TiAgZnIn (P4mm) | DFT-PBEsol | product of resistivity and electron mean free path, averaged over directions 14.09 10⁻¹⁶ Ω m² | (ρλ)_ab 12.19 10⁻¹⁶ Ω m² | ρ_0λ along c 20.45 10⁻¹⁶ Ω m² | ν_VRH 0.322 | longitudinal wave velocity of the polycrystalline aggregate 4.494 km s⁻¹ | aggregate shear-wave velocity V_S 2.303 km s⁻¹
SrLaAgIn (F-43m, #216) | DFT-r2SCAN (remark: doubtful) | product of resistivity and electron mean free path, averaged over directions 16.44 10⁻¹⁶ Ω m²
NbRuPt2 (P4/mmm) | DFT-PBEsol | product of resistivity and electron mean free path, averaged over directions 10.21 10⁻¹⁶ Ω m² | (ρλ)_ab 12.71 10⁻¹⁶ Ω m² | ρ_0λ along c 7.329 10⁻¹⁶ Ω m² | ν_VRH 0.273 | longitudinal wave velocity of the polycrystalline aggregate 5.570 km s⁻¹ | aggregate shear-wave velocity V_S 3.112 km s⁻¹
LaYGeSe (R3m) | DFT-PBEsol | product of resistivity and electron mean free path, averaged over directions 53.27 10⁻¹⁶ Ω m² | (ρλ)_ab 45.29 10⁻¹⁶ Ω m² | ρ_0λ along c 82.27 10⁻¹⁶ Ω m² | ν_VRH 0.274 | longitudinal wave velocity of the polycrystalline aggregate 4.402 km s⁻¹ | aggregate shear-wave velocity V_S 2.454 km s⁻¹
SrPdMg (P-6m2, #187) | DFT-PBEsol | product of resistivity and electron mean free path, averaged over directions 16.48 10⁻¹⁶ Ω m² | (ρλ)_ab 14.47 10⁻¹⁶ Ω m² | ρ_0λ along c 22.81 10⁻¹⁶ Ω m² | ν_VRH 0.355 | longitudinal wave velocity of the polycrystalline aggregate 3.529 km s⁻¹ | aggregate shear-wave velocity V_S 1.673 km s⁻¹
Ba2PdCu (R3m, #160) | DFT-PBEsol | product of resistivity and electron mean free path, averaged over directions 17.11 10⁻¹⁶ Ω m² | (ρλ)_ab 16.32 10⁻¹⁶ Ω m² | ρ_0λ along c 18.95 10⁻¹⁶ Ω m² | ν_VRH 0.328 | longitudinal wave velocity of the polycrystalline aggregate 2.345 km s⁻¹ | aggregate shear-wave velocity V_S 1.185 km s⁻¹
TaRhNi2 (I-4m2, #119) | DFT-PBEsol | product of resistivity and electron mean free path, averaged over directions 11.23 10⁻¹⁶ Ω m² | (ρλ)_ab 10.87 10⁻¹⁶ Ω m² | ρ_0λ along c 12.01 10⁻¹⁶ Ω m² | ν_VRH 0.325 | longitudinal wave velocity of the polycrystalline aggregate 5.498 km s⁻¹ | aggregate shear-wave velocity V_S 2.798 km s⁻¹
VNiGa (I4mm) | DFT-PBEsol | product of resistivity and electron mean free path, averaged over directions 11.71 10⁻¹⁶ Ω m² | (ρλ)_ab 10.81 10⁻¹⁶ Ω m² | ρ_0λ along c 14.05 10⁻¹⁶ Ω m² | ν_VRH 0.312 | longitudinal wave velocity of the polycrystalline aggregate 6.039 km s⁻¹ | aggregate shear-wave velocity V_S 3.158 km s⁻¹
InGa2Zn (R-3m, #166) | DFT-PBEsol | product of resistivity and electron mean free path, averaged over directions 7.321 10⁻¹⁶ Ω m² | (ρλ)_ab 6.678 10⁻¹⁶ Ω m² | ρ_0λ along c 9.066 10⁻¹⁶ Ω m² | ν_VRH 0.388 | longitudinal wave velocity of the polycrystalline aggregate 3.263 km s⁻¹ | aggregate shear-wave velocity V_S 1.394 km s⁻¹
ScPtAu (I4mm, #107) | DFT-PBEsol | product of resistivity and electron mean free path, averaged over directions 12.94 10⁻¹⁶ Ω m² | (ρλ)_ab 14.57 10⁻¹⁶ Ω m² | ρ_0λ along c 10.58 10⁻¹⁶ Ω m² | ν_VRH 0.373
SrCaPtAl (R3m, #160) | DFT-PBEsol | product of resistivity and electron mean free path, averaged over directions 15.51 10⁻¹⁶ Ω m² | (ρλ)_ab 13.82 10⁻¹⁶ Ω m² | ρ_0λ along c 20.52 10⁻¹⁶ Ω m² | ν_VRH 0.373 | longitudinal wave velocity of the polycrystalline aggregate 2.860 km s⁻¹ | aggregate shear-wave velocity V_S 1.288 km s⁻¹
MoCu2 (Fd-3m) | DFT-PBEsol (remark: doubtful: two programs disagree under PBEsol) | product of resistivity and electron mean free path, averaged over directions 9.137 10⁻¹⁶ Ω m²
ZrCuAg (I4mm, #107) | DFT-PBEsol | product of resistivity and electron mean free path, averaged over directions 22.39 10⁻¹⁶ Ω m² | (ρλ)_ab 17.21 10⁻¹⁶ Ω m² | ρ_0λ along c 56.30 10⁻¹⁶ Ω m² | ν_VRH 0.410
AgCuZn2 (P4/mmm, #123) | DFT-PBEsol | product of resistivity and electron mean free path, averaged over directions 8.052 10⁻¹⁶ Ω m² | (ρλ)_ab 7.694 10⁻¹⁶ Ω m² | ρ_0λ along c 8.877 10⁻¹⁶ Ω m² | ν_VRH 0.375
ScRuZn2 (I4/mmm, #139) | DFT-PBEsol | product of resistivity and electron mean free path, averaged over directions 12.53 10⁻¹⁶ Ω m² | (ρλ)_ab 11.69 10⁻¹⁶ Ω m² | ρ_0λ along c 14.62 10⁻¹⁶ Ω m² | ν_VRH 0.336
TaNbZnNi (P4mm, #99) | DFT-PBEsol | product of resistivity and electron mean free path, averaged over directions 8.481 10⁻¹⁶ Ω m² | (ρλ)_ab 7.592 10⁻¹⁶ Ω m² | ρ_0λ along c 11.07 10⁻¹⁶ Ω m² | ν_VRH 0.390 | longitudinal wave velocity of the polycrystalline aggregate 4.622 km s⁻¹ | aggregate shear-wave velocity V_S 1.960 km s⁻¹